crystal; space group; theory; result
As₃Sn₄; R-3m; r2SCAN+rVV10; "states at the Fermi level per eV per atom of its element (Sn 5s) 0.093; states at the Fermi level per eV per atom of its element (Sn 5p) 0.15; states at the Fermi level per eV per atom of its element (As 4s) 0.021; states at the Fermi level per eV per atom of its element (As 4p) 0.24"
BiGeLa₄Se₂; P2/m; r2SCAN+rVV10; states at the Fermi level per eV per atom of its element (Se 4p) 0.045